Calculated properties

We ran PBE+D3 on the (10-10) surface plane of wurtzite zinc(II) sulfide (P63mc, hexagonal) (13.1 Å thick film) and found that its ionization potential is 5.94 eV. In the lab, ZnS (phase not stated) shows an ionisation energy of 7.6 eV.
When the (010) surface plane of ordered Ge0.5Si0.5O2 (Cmmm, orthorhombic) (6.2 Å thick film) is calculated with LDA, the ionization potential is 8.31 eV.